Calculated properties

When ordered SrTe₀.₂₅S₀.₇₅ [#221] is calculated with DFT-r2SCAN, the harmonic mean of the directional hole effective masses is 0.474 m₀, the G_VRH is 30.51 GPa, the polycrystalline Young's modulus (Hill) is 74.92 GPa, the highest Γ-point phonon frequency of the simulation cell is 192.3 cm⁻¹, the ΔE_mix vs. Fm-3m SrTe and Fm-3m SrS is 87.64 meV atom⁻¹ and the polycrystalline Poisson's ratio ν (Hill average) is 0.228.
When a neutral V_{Si} center (site 8 of 8) in Sn₃Si₄ [#8] (42-atom supercell) is calculated with DFT-r2SCAN, the mean outward relaxation of the nearest neighbours around the defect is -0.463 angstrom and the displacement d_max of the most displaced host atom is 2.077 angstrom.